compound & symmetry & functional & result \\
\hline
YTiPtPd & F-43m & optB86b-vdW & density of states N(E) averaged over approximately E_F ± 0.2 eV 1.163 states/eV per atom; average electron speed at the Fermi level 3.102 10⁵ m/s \\
trigonal SrGeSO6 & #149 & r²SCAN & formation energy per atom -1.8 eV/atom \\